First-principles data

CuAl2 [I4/mcm, tetragonal], unsupported nanowire of diameter 0.83 nm with its axis along [001], made, 18 atoms per unit cell, composition Al12Cu6, T = 300 K, transport along the wire axis; r²SCAN (remark: not checked against measurements); ballistic conductance (Fermi level shifted by -0.2 eV): 3.68 G₀; ballistic conductance (Fermi level shifted by -0.1 eV): 4.16 G₀; ballistic conductance (Fermi level shifted by +0.1 eV): 2.06 G₀; ballistic conductance (Fermi level shifted by +0.2 eV): 2.03 G₀
Si substituting for Ti at the (113) twin boundary in C54 TiSi2, one antisite atom per 0.72 nm², with a the shortest axis and c the longest; RPBE (remark: not checked against measurements; the fracture surfaces are metastable); Rice-Wang change in the work of separation per antisite atom (negative if embrittling) (antisite atom left where the cleavage finds it): -0.43 eV
the gas-phase reaction Zr(NiPr2)(OMe)3 → Zr(NHiPr)(OMe)3 + propene; r²SCAN-D4//PBE0-D3(BJ) (remark: not checked against measurements); activation enthalpy at 298 K (one step): 259.9 kJ/mol
AlAs [F-43m, cubic], (110) antiphase domain boundary with a lateral shift, with a lateral rigid-body shift off the ideal structure, periodically repeated every 30 Å; TASK on r²SCAN geometries (remark: not checked against measurements; a shift away from the gap comes only from the repetition); calculated band gap narrowing: 0.198 eV; valence band edge relative to the perfect crystal's: 0.224 eV; conduction band edge relative to the perfect crystal's: 0.027 eV
bare monoclinic WO3(001), ordered monolayer of the phosphonic acid C4H11O3P (R-PO(OH)2 → RPO3H* + H*, R = butyl, H* on a surface anion), 1.84 molecules per nm², 1 per cell; rev-vdW-DF2 (remark: this kind of calculation missed its lab check; such tilts were far too large; protons moved, so the layer isn't quite the equation's product); tilt of the tails from the surface normal: 97 degrees
ScSi [Cmcm, orthorhombic], ideal stoichiometry; PBEsol + transition-state theory with r²SCAN vibrations (remark: the same calculation in r2SCAN missed its lab check on diffusion in compounds; a lower path may exist); Arrhenius activation energy at 300 °C of the net-transport (not tracer) diffusivity of Sc (along c): 4.51 eV; log10 of the net-transport (not tracer) diffusivity of Sc in cm²/s at 100 °C (along c): -61.3; log10 of the net-transport (not tracer) diffusivity of Sc in cm²/s at 300 °C (along c): -40.0; log10 of the net-transport (not tracer) diffusivity of Sc in cm²/s at 400 °C (along c): -34.1
near-interfacial oxygen vacancy in the Al2O3/Si(001) system, 3.8 Å from the lower Si(001) interface (interface 2) into the amorphous Al2O3, bonded to 3 Al atoms; HSE06 (remark: one site in one model; one charge is only metastable; includes a wider rearrangement of the stack; not converged with the cell's size; this method missed its lab check; includes rebonding); vertical level above valence band of Si (charge +1 to 0): 1.25 eV; relaxation energy after the vertical transition (charge +1 to 0): 1.32 eV; mass-weighted displacement ΔQ between the charge states (+1/0): 3.1 amu^½ Å
low-density a-InGaZnO4 (ρ = 5.24 g/cm³), Zn atom (bonded to 4 O; to 3 O without the defect; 2.74 Å from the defect) at interstitial H (charge +1; as a hydroxyl; nearest metals In at 2.6 Å, In at 2.7 Å, In at 2.7 Å, Zn at 2.7 Å and Zn at 3.6 Å); r²SCAN (remark: not checked against measurements; a learned potential made the glass; without the cell's charged background, about 0.2 eV higher per unit of positive charge; with the core hole its sign may differ); initial-state Zn 1s binding-energy shift (relative to its element's mean in the defect-free film): 0.45 eV; initial-state Zn 1s binding-energy shift (relative to the same atom without the defect): 0.12 eV
amorphous phase of In-Ga-Zn-O with 2:1:1 cation stoichiometry, O atom (neighbours Ga at 1.87 Å (which has 3 O), Zn at 2.02 Å (4 O), In at 2.22 Å (5 O), In at 2.31 Å (6 O); 2.91 Å from the defect) at interstitial H (charge -1; as H on metal; nearest metals Ga at 1.5 Å, In at 2.3 Å, In at 2.9 Å, In at 3.1 Å and In at 3.3 Å); LAK ΔSCF on r²SCAN geometries (remark: not checked against measurements; a learned potential made the glass; usually not the lowest form at this charge; includes a lasting rearrangement of the glass; without the cell's charged background, about 0.2 eV higher per unit of positive charge); core-level O 1s binding-energy shift (relative to its element's mean in the defect-free film): 0.54 eV
bare β-Si3N4(0001), surface N atom (bonded to 2 Si, and to B of the adsorbate; 0.3 Å below the adsorbate-free surface's top heavy atom) beside reacted BCl3 (split into BCl2 (on N and Si) and Cl (on Si)), coverage 0.67 per nm²; HSE06 ΔSCF on r²SCAN+rVV10 geometries (remark: its lab check passed, but had no case like this; the surface is metastable, as it has a lower form; other products may be lower); core-level N 1s binding energy (from the vacuum level of the adsorbate-free surface, calibrated to one measured line): 403.86 eV; core-level N 1s binding-energy shift (relative to the substrate's own line): 1.20 eV
GaAl7N8 [Cm, monoclinic], point defect Zr_Al, chemically ordered alloy, 4b site, 4 N neighbors, mean bond length 1.89 Å; HSE06 (remark: less sure for a partly filled d or f shell; a lower state may be missing; the host's gap may be too narrow; this method missed its lab check); transition level above valence band (+1/0): 4.52 eV; transition level below conduction band (+1/0): 0.71 eV
amorphous Ga-Zn oxide (Ga:Zn = 5:1), O atom (bonded to 3 Ga; 3.95 Å from the defect) at an O vacancy (charge +2; the missing O was bonded to 2 Ga and 2 Zn; nearest metals Ga at 2.2 Å, Ga at 2.4 Å, Zn at 2.5 Å, Zn at 2.7 Å and Ga at 3.0 Å); r²SCAN (remark: not checked against measurements; a learned potential made the glass; includes a lasting rearrangement of the glass; without the cell's charged background, about 0.2 eV higher per unit of positive charge; with the core hole its sign may differ); initial-state O 1s binding-energy shift (relative to its element's mean in the defect-free film): 0.43 eV; initial-state O 1s binding-energy shift (relative to the same atom without the defect): 0.31 eV
W(CH3)Cl5 adsorbed on W(110); r²SCAN+rVV10//rev-vdW-DF2 (remark: the same calculation in rev-vdW-DF2 missed its lab check; some starts fell apart, so it may be short-lived); formation energy (against W(s), CH4(g), HCl(g) and H2(g)): -3.77 eV
Mo((CH3)3CN)2(CH3NCH2)(N(CH3)2) adsorbed on Mo(110); rev-vdW-DF2; net Bader charge on the adsorbate: -1.60 e; work function change on adsorption (one adsorbate per 1.75 nm²): -1.18 eV; highest harmonic wavenumber of the adsorbate: 3069 cm-1
interstitial O atom in the vicinity of the a-Al2O3/a-InGaZn4O7 interface, 7.0 Å into the amorphous InGaZn4O7 from interface 2, bonded to 1 In + 3 Zn at charge +2, bonded to 1 Ga + 2 In + 1 Zn at charge -2; HISS (remark: one site in one model; the defect moves or rebonds away from this site; not converged with the cell's size; the same calculation in HSE06 missed its lab check); effective correlation energy U (charge -1): -0.94 eV
hydroxylated m-HfO2(-111) (2.3 terminal OH and 2.3 μ-OH per nm²), band of the O-H stretch of OH bonded to Hf (one mode per cell) at the reacting site before the step O-H* + SiMe3(NMe2) → O-SiMe3* + HNMe2, 1.3 nm² per periodic cell; rev-vdW-DF2; mean length of the stretching bonds: 0.972 Å
amorphous La2Si2O7, reaction Si-O + H2O → Si-OH + H-O of one molecule with one Si-O bond, at the bond with the lowest transition state found; rev-vdW-DF2 on r²SCAN+rVV10 geometries (remark: barely checked against measurements; a learned potential made the glass; probably about 0.2 eV too low, to judge by coupled cluster on molecules; the search is unsure in glasses with a metal; the attacked bond doesn't fully break; includes the molecule's move from another atom, where it may react more easily); activation barrier (from the molecule's lowest state beside the bond): 0.43 eV
polar o-HfO2 with 6.25% of the cations replaced by Sr and 3.12% of the O sites left vacant as compensation, 0 GPa, one Hf30Sr2O62 quasirandom supercell, spatially uniform +P to −P switching, cross-plane oxygen motion through Pbcm; r²SCAN (remark: not checked against measurements); switching barrier: 152.3 meV per formula unit; energy of the reversed state relative to the start, with the dopants left in place: 0.0 meV per formula unit; spontaneous polarization (half the charge switched along c): 64.4 μC/cm²
4H-SiC, point defect Mg_C, lattice site of multiplicity 2 and Wyckoff letter a, bonded to 4 Si, bond lengths averaging 1.89 Å; r²SCAN with HSE06 band edges (remark: the host's gap may be too narrow); transition level above valence band (+2/0): 1.93 eV; transition level below conduction band (+2/0): 1.20 eV
O vacancy in the interfacial region between Al2O3 and the Ga-terminated GaAs(001) substrate, 0.1 Å into the amorphous Al2O3 from interface 1, the upper cation-terminated (001) face of GaAs against Al2O3, total charge 0, reaction: the O vacancy + H2 → 2 H on its cations; r²SCAN (remark: one path at one site in one model; not checked against measurements); forward barrier: 0.27 eV; reverse barrier: 1.38 eV; reaction energy (final less initial state): -1.12 eV
reaction Al(iPr-amd)(CH3)* → Al(iPr-amd)* + CH3* on Cu(111), iPr-amd: N,N'-diisopropylacetamidinate; harmonic transition-state theory on r²SCAN+rVV10//rev-vdW-DF2 (remark: the same calculation in rev-vdW-DF2 missed its lab check on barriers); log10 of the forward rate constant in s⁻¹ (200 °C): 6.8; log10 of the forward rate constant in s⁻¹ (300 °C): 7.9; log10 of the forward rate constant in s⁻¹ (400 °C): 8.7; log10 of the backward rate constant in s⁻¹ (300 °C, per site at unit coverages): 9.3
B4C [Cm, monoclinic], point defect Fe_i, each chemical potential set to the energy per atom of the pure element; r²SCAN with HSE06 band edges (remark: a lower state may be missing; not checked against measurements); formation energy with Fermi level in mid gap: 3.81 eV; most stable charge with Fermi level in mid gap: 0.00 e
clean Al(110) surface after uptake of 1.1 S atoms/nm², 0.90 nm² slab cell; r²SCAN+rVV10 (remark: from a provisional projection); mean S-Al ICOHP (added S bonded to 2 Al): -6.03 eV; mean S-Al bond order ICOBI (added S bonded to 2 Al): 0.89
ligand-exchange equilibrium [B(OH)4]⁻ + C2H5NO2 ⇌ [B(C2H4NO2)(OH)3]⁻ + H2O in water, ligand, in any protonation state: glycinate; ωB97M-V/C-PCM//B3LYP-D4 with no outer waters (remark: not checked against measurements, and ωB97M-V/SMD's mean absolute error on binding constants is 8.1 log units); log10 of the equilibrium constant at 25 °C: 3.1
amorphous phase of In-Ga-Zn-O with 1:3:2 cation stoichiometry, O atom (bonded to 2 Ga and 1 Zn at 1.83 to 1.98 Å), no defects, quench #1; HSE06 on r²SCAN geometries (remark: such values missed their lab check; a learned potential made the glass); quadrupole coupling C_Q of ¹⁷O: 5.70 MHz
hydroxyl-covered monoclinic ZrO2(-111) with a bridging OH density of 4.5 × 10¹⁴ cm⁻², surface O atom (bonded to 3 Zr, and to Hf of the adsorbate; 0.9 Å below the adsorbate-free surface's top heavy atom) beside the adsorbed product of the step O-Hf(C5H5)(NMe2)2* + H2O → O-Hf(C5H5)(NMe2)(OH)* + HNMe2 (earlier: HfCp(NMe2)3 binds at O-H and loses NMe2 as HNMe2), 0.75 nm⁻² coverage; PBEsol ΔSCF on r²SCAN+rVV10 geometries (remark: its lab check passed, but had no case like this; the product may have lower forms); core-level O 1s binding energy (from the vacuum level of the adsorbate-free surface, calibrated to one measured line): 534.87 eV; core-level O 1s binding-energy shift (relative to the substrate's own line): 0.04 eV
alpha-cristobalite SiO2 (101) surface bearing 4.9 F per square nanometre, etch step (*O)3SiF + F(g) → (*O)2SiF2 + *O• (F• breaking the Si-O back bond, from the Si side), 1.63 nm² slab cell; rev-vdW-DF2//r²SCAN+rVV10 (remark: r2SCAN+rVV10 missed its lab check on barriers; a barrierless path may exist; semilocal DFT tends to lower or remove radicals' barriers); activation barrier (from the adsorbed state): -0.02 eV; transition-state energy (relative to the separated reactants): -0.56 eV; reverse barrier: 0.56 eV; overall barrier (largest rise from any state to a later one): 0.00 eV
zinc-blende GaAs [F-43m], O on As's site next to a vacancy of Ga, in its lowest form at each charge; r²SCAN; transition level above valence band (-1/-2): 0.33 eV; pressure coefficient of the transition level's height above the valence band (-1/-2): -3 meV/GPa; pressure coefficient of the transition level's depth below the conduction band (-1/-2): 114 meV/GPa
amorphous Si42C10O64 cell representing H-free SiOC with 9 at.% C, reaction Si-C + HF → Si-F + H-C of one molecule with one Si-C bond, reaction at Si having 3 Si–O and 1 Si–C bonds, cleaving a representative 1.89 Å bond to C that is 4-fold coordinated by Si at 107°, 114° and 117° to the cleaved bond; PBE0-D3(BJ) on r²SCAN+rVV10 geometries (remark: the same calculation in r2SCAN+rVV10 missed its lab check on reaction energies; the glass is a bond-switching model); reaction energy (from the free gas and the empty glass, negative if favourable): 0.45 eV
loss of O⁻ from SbOCl3 on gas-phase electron attachment to leave neutral SbCl3; PBE0-D3(BJ)//ωB97X-D3(BJ) (remark: not checked against measurements); thermochemical threshold energy at 0 K: 0.80 eV
gaseous LaO, name: lanthanum monoxide; ωB97M-V//ωB97X-D3(BJ) (remark: not checked against measurements; the ion may have a lower form); adiabatic electron affinity: 0.97 eV; anion vertical detachment energy: 1.07 eV
a-HfO2-coated a-In2O3, O atom (bonded to 3 In at 2.11 to 2.18 Å; 3.8 Å into the amorphous In2O3 from the interface) in a stack; HSE06 ΔSCF (remark: atoms' shifts narrowly missed their lab check; one small model of the interface); core-level O 1s binding-energy shift (relative to the mean line inside the amorphous In2O3): -0.26 eV